Simulation summary

Compound, System, Functional, Remark, "Interplanar spacing of cation planes 7 and 8, indexed from the surface with the higher vacuum energy level [Å]"
isolated slab with 8 metal-atom layers built from bulk P21/c HfO2 in the (011) orientation, with 3 × (O added as a peroxide) on each face per 37 Å² cell, r2SCAN+rVV10, not checked against measurements, 1.480